An O atom (neighbours In at 2.05 Å (which has 5 O), In at 2.08 Å (5 O), In at 2.31 Å (6 O), In at 2.56 Å (6 O)) in In-Ga-Zn oxide (amorphous, 3:1:2 metal atomic ratio) (quenched structure 3, no defects, broadening of 1 eV, energy axis shifted so the ZnO peak matches experiment) was studied in r2SCAN with half a core hole (remark: such values missed their lab check; a learned potential made the glass), where its onset energy of the oxygen K-edge NEXAFS spectrum at the 0.25 Mb level equals 531.38 eV, its intensity-weighted mean energy of the O K-edge absorption (528–548 eV) equals 538.23 eV, its location of the 1st of 3 maxima in the O K-edge absorption cross-section equals 533.2 eV, its energy of the 2nd of 3 peaks in the O K-edge XANES equals 536.9 eV and its O K-edge absorption peak energy (3rd of 3 peaks) equals 544.8 eV.

Within r2SCAN+rVV10, an IrAl(001)/PbTiO$_{3}$(001)/IrAl(001) capacitor (P4mm film, Ir-terminated electrodes) under short-circuit boundary conditions (16 cation planes thick, ending in TiO2 below and PbO above, CsCl-type IrAl strained to fit the film, abrupt single-domain model, polarized toward the top interface, planes counted from the interface that the polarization points away from) (remark: not checked against measurements; the electrode is strained by up to 8.3%) is found to have an out-of-plane polar cation–anion displacement δ$_{z}$ in cation plane 7 of 0.34 Å, an out-of-plane polar cation–anion displacement δ$_{z}$ in cation plane 8 of 0.47 Å, an out-of-plane polar cation–anion displacement δ$_{z}$ in cation plane 9 of 0.34 Å, an out-of-plane polar cation–anion displacement δ$_{z}$ in cation plane 10 of 0.47 Å, an out-of-plane polar cation–anion displacement δ$_{z}$ in cation plane 11 of 0.34 Å and an out-of-plane polar cation–anion displacement δ$_{z}$ in cation plane 12 of 0.47 Å.

Within DFT-PBEsol, the clean α-MoO$_{3}$(010) surface with an adsorbed Mo_2 cluster (most stable cluster geometry obtained, surface reaction not included) (remark: the same calculation in r2SCAN+rVV10 missed its lab check) is found to have a cluster binding energy per atom vs. separated adatoms on the surface (positive = bound) of 0.61 eV, a dissociation energy for loss of one atom as an isolated adatom of 1.22 eV, an energy per metal atom referenced to the bulk phase of the metal of 0.67 eV and an average energy per atom needed to remove all atoms of the cluster from the surface to vacuum as free atoms of 6.45 eV.

solid Cu(C8H14NO)2 (C8H14NO has SMILES CC([O-])=CC(C)=NC(C)C) (molecular solid, space group: C2/c, formula units per primitive cell: 2) was studied in rev-vdW-DF2 (remark: this method missed its lab check on differences between like compounds; this functional's sublimation energies depend on the pseudopotentials), where its electronic sublimation energy (no vibrational corrections) equals 126.4 kJ mol⁻¹, its latent heat of sublimation at 298 K equals 122.5 kJ mol⁻¹, its energy cost of breaking up the lattice into free molecules without geometry relaxation equals 131.0 kJ mol⁻¹ and its molecular relaxation energy (gas-phase minimum minus isolated molecule at its crystal geometry) equals -4.6 kJ mol⁻¹.

the Σ49 (853)[-111] symmetric tilt grain boundary in bcc Mo was studied in LAK + Landauer transport (remark: the same calculation in r2SCAN missed its lab check), where its ASR (area-specific resistance) equals 0.868 fΩ m², its mean electron reflectance equals 49.9 % and its area-normalised Landauer conductance, G/A equals 0.5745 ×10¹⁵ S/m².

polar orthorhombic (Pca21) Hf0.5Zr0.5O2 with Sc on 6.25% of the cation sites, compensating vacancies on 1.56% of the O sites and uncompensated vacancies on 1.56% of the O sites (stress-free, one quasi-random Hf15Zr15Sc2O62 cell, uniform polarization reversal through the tetragonal structure) was studied in DFT-PBEsol (remark: the same calculation in r2SCAN+rVV10 missed its lab check; real films switch at far lower fields), where its intrinsic coercive field from max. dE/dP along the path, forward switching equals 11.2 MV/cm and its backward-switching intrinsic E$_{c}$, from the steepest gradient of the energy–polarization path equals 9.7 MV/cm.

Within r2SCAN-D4/SMD//B3LYP-D4 with no outer waters, the aqueous conversion of [Cu(NCS)(H2O)3] (distorted tetrahedral, singlet, ligand bound by 1 N) to [Cu(NCS)(H2O)] (linear, singlet, ligand bound by 1 N) (balanced by liquid water; ligand, in any protonation state: thiocyanate) (remark: not checked against measurements) is found to have a ΔG°(25 °C) of -5.0 kJ mol⁻¹.

Within PBE0-D3(BJ), gaseous [Ga(NHMe)3]2 is found to have a shortest Ga-N distance, centre to ligand of 1.842 Å, a longest Ga-N bond length, centre to ligand of 2.021 Å, an IAO net atomic charge on the central gallium atom of 0.97 e, a net atomic charge of the central gallium atom by Bader partitioning of 1.72 e and a through-space distance between the two central atoms of 2.910 Å.

the gas-phase reaction CoCp2 + Si(NH2)4 → Co(NHSi(NH2)3)Cp + CpH (second reactant: a molecular model of an amino group; surface modeled: silicon nitride) was studied in ωB97X-D3(BJ) (remark: another of the model's groups binds in the highest saddle, which may lie too low), where its entropy of activation at 298 K and 1 bar (doublet pathway, from separated reactants) equals -172.2 J/(mol K) and its change in zero-point energy on going from the free reactants to the doublet transition state equals -4.7 kJ mol⁻¹.

Within scalar-relativistic PBE0, an isolated pair of neutral Al and Rh atoms (lowest electronic state found, head-on collision, by centre-of-mass energy) (remark: not checked against measurements) is found to have a minimum internuclear distance at a collision energy of 1000 eV of 0.517 Å and a minimum internuclear distance at a collision energy of 3000 eV of 0.3479 Å.

the gas-phase protolysis MoOF4 + HCl → MoOClF3 + HF was studied in ωB97X-D3(BJ), where its entropy of reaction at 298 K and 1 bar equals 9.3 J/(mol K) and its ΔZPE of reaction equals 4.0 kJ mol⁻¹.

Within r2SCAN+rVV10, the reaction SiH3* → SiH2* + H* (decomposition of an adsorbed fragment; the group's H moves to a surface Si atom that is three or more bonds from its site, and its Si atom bonds to a surface Si atom that is two bonds from its site) at the two atoms of one dimer (Si-SiH3 and Si-H) on otherwise clean Si(001)-(2×1) with one P substituent in the nearest equivalent top site unbonded to the site (surface cell area 2.36 nm²) (remark: this method missed its lab check on barriers; a bare dimer is flat rather than buckled in some state) is found to have an E$_{act}$ of 0.92 eV and an activation energy of the reverse reaction of 1.60 eV.